First-principles data

NaRuF6 [R-3, rhombohedral]; TASK; net spin moment: 0.4 μB per atom